According to r2SCAN, MgPd2Si2 (space group Fmmm) has an electrons per atom (filled shells, Pd 4d) of 9.3, a band centre from the Fermi level (filled shells, Pd 4d) of -4.32 eV, an electrons per atom (filled shells, Si 3p) of 3.1 and a band centre from the Fermi level (filled shells, Si 3p) of -4.12 eV.
At the r²SCAN+rVV10 level, Cs3Sc3SnS8 (space group R-3m) shows a formation energy of -1.73 eV/atom.
At the r²SCAN+rVV10 level, Cs2KP (space group P63/mmc) shows a formation energy of -0.36 eV/atom.
According to r2SCAN, Sc6RhCu2 (space group Immm) has an absorption of a small sphere in water (400 to 700 nm) of 20 μm²/μm³ and an absorption of a small sphere in water (700 to 1350 nm) of 5.1 μm²/μm³.
At the r²SCAN+U level, Ba8V7O22 (space group C2/m) shows an elastic constant (C11) of 157 GPa, an elastic constant (C12) of 59.7 GPa, an elastic constant (C13) of 61.1 GPa, an elastic constant (C22) of 157 GPa, an elastic constant (C23) of 57.6 GPa and an elastic constant (C33) of 195 GPa.
At the r²SCAN+U level, Ra2PuO2(PO4)2 (space group C2/m) shows an energy above hull of 0.0 meV/atom and a density of 6.18 g/cm³.
At the r2SCAN level, Pt8Ga2Sn (space group C2/m) shows a resistivity times mean free path along worst axis of 17.2 ×10⁻¹⁶ Ω m².
According to r2SCAN, CePdHg (space group P-62m) has a plasma frequency of 2.84 eV, a rms Fermi velocity of 2.84 ×10⁵ m/s, a resistivity times mean free path of 18.8 ×10⁻¹⁶ Ω m², a lowest plasma frequency of 2.56 eV, a highest plasma frequency of 3.32 eV and a resistivity times mean free path along best axis of 14.2 ×10⁻¹⁶ Ω m².
At the r2SCAN level, Ti6CoSb2 (space group P-62m) shows an elastic constant (C11) of 222 GPa, an elastic constant (C12) of 103 GPa, an elastic constant (C13) of 76.1 GPa, an elastic constant (C33) of 170 GPa and an elastic constant (C44) of 85.7 GPa.
According to r2SCAN, Cu3Ag (space group C2/m) has an interband ε2 (3 eV) of 6.0 and an interband ε2 (5 eV) of 5.1.
According to r2SCAN, Co3PdN (space group Pm-3m) has a nearest neighbours (Co–N) of 1.90 Å and a nearest neighbours (Co–Pd) of 2.68 Å.
According to r2SCAN, Pd2Cu2Ag7 (space group C2/m) has a permittivity at 633 nm (ε1) of -8.2 and a permittivity at 633 nm (ε2) of 11.
According to r2SCAN, Na4Sc3TcO8 (space group R-3m) has a magnetic moment of 0.00 μB/atom.
According to r²SCAN+U, Mg4VO5 (space group I4/m) has a gap slope with pressure of 38.2 meV/GPa, a theoretical gap slope with log volume of -6.52 eV, a theoretical least direct gap slope with log volume of -6.55 eV, a log moment slope with log volume of 0.09 and a hydrostatic bulk modulus of 171 GPa.
According to r2SCAN, BaNiZn2Ga (space group P4/mmm) has a formation energy of -0.28 eV/atom.
According to r2SCAN, Y2Pa2Se7 (space group Imm2) has a mean Bader charge (Y) of 1.94 e, a mean Bader charge (Pa) of 2.10 e and a mean Bader charge (Se) of -1.15 e.
According to r2SCAN, LaSc2Cu6 (space group P6/mmm) has a mean Bader charge (La) of 1.27 e, a mean Bader charge (Sc) of 1.61 e and a mean Bader charge (Cu) of -0.75 e.
At the HSE06 level, Eu2ZnCoO2Se2 (space group P3m1) shows a theoretical least direct gap of 0.88 eV.
At the r2SCAN level, YSc4As5 (space group Immm) shows a nearest neighbours (Sc–As) of 2.73 Å and a nearest neighbours (Y–As) of 2.78 Å.
According to r²SCAN+U, La2NiRuO6 (space group R-3) has a formation energy of -2.59 eV/atom.
According to r²SCAN+U+rVV10, Rb3CrCl6 (space group R-3c) has a formation energy of -1.95 eV/atom.
At the r2SCAN level, TiCoAl5 (space group P4/mmm) shows a formation energy of -0.42 eV/atom.
At the r2SCAN level, BaCuTe2O7 (space group Ama2) shows a gap slope with pressure of 11.4 meV/GPa, a theoretical gap slope with log volume of -0.91 eV, a theoretical least direct gap slope with log volume of -1.11 eV, a log moment slope with log volume of 0.00 and a hydrostatic bulk modulus of 79.5 GPa.
According to r2SCAN, Ba2Ho(BO3)2Cl (space group P2_1/m) has an elastic constant (C44) of 28.7 GPa, an elastic constant (C55) of 27.4 GPa, an elastic constant (C66) of 42.7 GPa, an elastic constant (C15) of -13.9 GPa, an elastic constant (C25) of -9.3 GPa and an elastic constant (C35) of -7.9 GPa.